Calculations on CsTaB2O6 (Cm, #8) with GLLB-SC yield a calculated Eg,dir − Eg (GLLB-SC) of 0.34 eV.
Calculations on InBF4 (F-43m, #216) with GLLB-SC yield a calculated Eg,dir − Eg (GLLB-SC) of 0.15 eV.
With GLLB-SC, we obtain for Mg2NiH4 (I-42m, #121) a calculated Eg,dir − Eg (GLLB-SC) of 1.77 eV.
Calculations on CsCd4P3 (P4/mmm, #123) with GLLB-SC yield a calculated Eg,dir − Eg (GLLB-SC) of 0.00 eV.
With GLLB-SC, we obtain for Na2Ge2Se5 (Cmcm, #63) a calculated Eg,dir − Eg (GLLB-SC) of 0.05 eV.
With GLLB-SC, we obtain for Na2Ca5I12 (C2/m, #12) a calculated Eg,dir − Eg (GLLB-SC) of 0.01 eV.